DFT results

r²SCAN run on Mg2Pd6Cu (P42/mnm) finished: resistivity times mean free path along worst axis = 43.1 ×10⁻¹⁶ Ω m²
r²SCAN run on Ga3AlO6 (P-1) finished: elastic constant (C24) = 20.0 GPa, elastic constant (C25) = 0.2 GPa, elastic constant (C26) = 0.3 GPa, elastic constant (C34) = -11.2 GPa, elastic constant (C35) = 0.1 GPa, elastic constant (C36) = 0.1 GPa
r2SCAN+U run on LaCoF5 (#15) finished: mean Bader charge (La) = 2.39 e, mean Bader charge (Co) = 1.56 e, mean Bader charge (F) = -0.79 e
r²SCAN run on Sc4Pt3Sn (#166) finished: plasma frequency = 3.97 eV, rms Fermi velocity = 4.43 ×10⁵ m/s, resistivity times mean free path = 14.6 ×10⁻¹⁶ Ω m², lowest plasma frequency = 3.37 eV, highest plasma frequency = 4.24 eV, resistivity times mean free path along best axis = 13.0 ×10⁻¹⁶ Ω m²
r²SCAN run on Sr2As2O7 (#12) finished: nearest neighbours (As–O) = 1.67 Å, nearest neighbours (Sr–O) = 2.48 Å
r2SCAN+rVV10 run on KNaAgSb (#11) finished: volume = 29.4 Å³ per atom
r2SCAN+U shifted to the HSE06 gap run on LaTi(PO4)2 (#5) finished: onset of direct absorption at 1 per μm = 4.06 eV, theoretical onset above band gap = 0.66 eV, onset of direct absorption at 10 per μm = 6.22 eV, direct absorption at 589 nm = 0.00 per μm, efficiency of an ideal solar cell 0.5 μm thick by direct absorption = 0.3 %
r²SCAN run on CaLaAu4Zn2 (P4/mmm) finished: mean interband ε2 from 800 to 2500 nm = 43